Mn3Nb2Ru3TaTi3 in Cmm2
functional: r2SCAN
mean distance from Ta to its 14 nearest neighbours: 2.832 Å

Al3NbTa2Ti3W3 in Cmm2
functional: r2SCAN
mean distance from Ta to its 14 nearest neighbours: 2.966 Å

Mn2TaTi4V3 in Amm2
functional: PBEsol
mean distance from Ta to its 14 nearest neighbours: 2.835 Å

Mn6NbTa2V3 in Cmmm
functional: r2SCAN
mean distance from Ta to its 14 nearest neighbours: 2.756 Å